## p(2×2) buckled-dimer reconstruction of clean Si(100), band of the rock of CH3 bonded to C (mixed with the C-C stretch of CH3 bonded to C; rock of CH3 bonded to N; the 2nd highest in wavenumber of 4 such; 5 modes per cell) at the reacting site after the step Hf(NEtMe)4 → Hf(NEtMe)3* + NEtMe*, cell area 1.2 nm²
rev-vdW-DF2 results
remark: not checked against measurements; the product may have lower forms
infrared intensity (per cell, field normal to the surface): 5.2 km/mol